NaCd2ScCl8 (P2/m) | r²SCAN+rVV10 | conduction-band effective mass at 2° from [101̄]: 1.0 m_e | conduction-band effective mass at 6° from [101]: 1.4 m_e | effective mass of electrons along the crystallographic b axis: 2.1 m_e
I1 Np1 Te1 (Pmmn) | r²SCAN+rVV10 | effective mass of electrons along the crystallographic b axis: 2.8 m_e | effective mass of electrons along the crystallographic a axis: 2.9 m_e | effective electron mass in the c direction: 6.6 m_e
As4 Ba1 Ca5 (C2/m) | r²SCAN+rVV10 | effective mass of electrons along the crystallographic b axis: 0.70 m_e | conduction-band effective mass at 12° from [101̄]: 0.78 m_e | conduction-band effective mass at 32° from [101]: 1.1 m_e
SrSn3I8 (R-3m) | r²SCAN+rVV10 | mn* parallel to the (001) plane: 0.32 m_e | effective electron mass in the c direction: 2.0 m_e